Computed values

Within TASK, AgZn2O(BO3) (space group P21/c) is found to have a computed difference between the minimum direct gap and the fundamental gap with the TASK functional of 0.01 eV.

Within G0W0 from r2SCAN, PdSbTe (space group P213) is found to have a hot-electron lifetime at 2 eV (G0W0) of 7.1 fs, an electron λ_inel (2 eV, G₀W₀) of 2.14 nm, an electron λ_inel (5 eV, G₀W₀) of 1.4 nm, a hot-hole lifetime at 2 eV (G0W0) of 9.6 fs and a hole IMFP at 2 eV (G0W0) of 3.1 nm.

Within Eliashberg theory (on r2SCAN's linear response, with PBEsol's spin-orbit correction), Pd5GaBi (space group P4/mmm, #123) is found to have a linear specific heat coefficient γ_el (r2SCAN, incl. any SOC correction) of 5.05 mJ/(mol K²), an anisotropic Eliashberg T_c (r2SCAN, with any spin-orbit correction) of 0.0 K, an electron-phonon coupling constant λ of 0.20, a superconducting critical temperature T_c (isotropic Migdal–Eliashberg, r2SCAN, with any spin–orbit coupling correction) of 0.0 K, an electron–phonon coupling constant times mean square phonon energy (r2SCAN, including any spin–orbit correction) of 30 meV² and a logarithmically averaged phonon energy ħω_log of 10.0 meV.

Within G0W0 from r2SCAN, CsPd4Sb12 (space group Im-3, #204) is found to have a hot-electron lifetime at 2 eV (G0W0) of 7.1 fs, an electron λ_inel (2 eV, G₀W₀) of 3.1 nm, an electron λ_inel (5 eV, G₀W₀) of 1.4 nm, a hot-hole lifetime at 2 eV (G0W0) of 11.5 fs and a hole IMFP at 2 eV (G0W0) of 3.2 nm.

Tm2MgSe4 (space group Fd-3m) was studied in r2SCAN+rVV10, where its V/N equals 26.9 Å^3/atom.

LaYTe3 (space group Cmcm, #63) was studied in r2SCAN+rVV10, where its density equals 6.03 g cm⁻³, its formation energy with respect to competing phases equals 5 meV per atom and its E_coh per atom equals 5.00 eV/atom.

Ge2Se3 (space group P-3m1, #164) was studied in rev-vdW-DF2, where its total magnetic moment per atom equals 0.00 μ_B/atom.

ScHfSn (space group P63/mmc) was studied in r2SCAN, where its site magnetic moment (max.) equals 0.26 Bohr magnetons, its saturation magnetization equals 0.11 T, its unsigned degree of spin polarisation at E_F equals 17 % and its min(E_non-FM) − E_FM equals 5 meV per magnetic atom.

Mg3HgTe4 (space group P-43m) was studied in HSEsol, where its computed smallest direct gap equals 1.97 eV, its computed E_g (with SOC) equals 1.68 eV, its density equals 4.89 g cm⁻³ and its formation energy with respect to competing phases equals 8 meV per atom.

Within HSE06, Ag2GaAlSe2S2 (space group C2, #5) (temperature: 300) is found to have a HSE06 lattice thermal conductivity κ_lat in the c direction at 300 K from the phonon Boltzmann equation of 1.13 W/(m·K).

zinc-blende indium monoarsenide (space group F-43m, #216) was studied in r2SCAN+rVV10 (remark: without spin-orbit coupling), where its computed bandgap energy equals 0.13 eV. Experiment gives it a band gap of 0.36 eV (zinc blende).

Within r2SCAN, LiMg6Rh (space group I4/mmm, #139) is found to have a density of 2.79 g cm⁻³, a formation energy with respect to competing phases of 13 meV per atom, an E_coh per atom of 2.36 eV/atom and a DOS at E_F of 0.33 per eV per atom.

Within derived from AMSET without the carriers' screening of phonons (r2SCAN's bands fitted to HSE06's, with spin-orbit coupling), and from the phonons' Boltzmann equation (r2SCAN), BiGa2S4 (space group P4/nnc, #126) is found to have an n-type zT_max at 600 K with κ_lat extrapolated from 300 K of 0.029.

Within PBEsol, ZrTi3N4 (space group Cmmm, #65) is found to have a shear modulus of 184 GPa and a tensile modulus of 455 GPa.

A (331)-oriented surface of R-12 (CCl2F2) (space group Fdd2, #43) was studied in r2SCAN+rVV10, where its E_surf equals 0.10 J/m2.

Zr2Be2In (space group P4/mbm, #127) was studied in r2SCAN, where its density equals 6.26 g cm⁻³, its formation energy with respect to competing phases equals -24 meV per atom, its E_coh per atom equals 4.62 eV/atom and its DOS at E_F equals 0.45 per eV per atom.